First-principles data

PBE0-D4//rev-vdW-DF2 run on gaseous Hg2I4 in the saturated vapor over solid HgI2, layered structure, space group P42/nmc, 2 formula units per primitive cell (remark: the same calculation in rev-vdW-DF2 missed its lab check on differences between like compounds; melting and decomposition are ignored; the volume may be wrong, to judge by measurements) finished: mole fraction (at the temperature where the vapor pressure is 1 Torr) = 3.3e-05